crystal & symmetry & theory & reflectance (450 nm) [%] & reflectance (550 nm) [%] & reflectance (633 nm) [%] & reflectance (650 nm) [%] \\
\hline
Sr₂Pt₄BiSb₃ & P4̄m2, #115 & DFT (r2SCAN) & 32 & 53 & 54 & 54 \\
Y₂Ru₃Rh & R3̄m, #166 & DFT (r2SCAN) & 66 & 69 & 72 & 72 \\
MgVB₄ & P6/mmm, #191 & DFT (r2SCAN) & 39 & 40 & 45 & 46 \\
ScMgIrPd & P4mm, #99 & DFT (r2SCAN) & 43 & 61 & 66 & 67 \\